Calculated properties

CaLaIrCo (space group Amm2) | PBEsol | formation energy from the elements: -0.23 eV per atom
NiGeO3 (space group R32) | HSE06 | formation energy from the elements: -1.59 eV per atom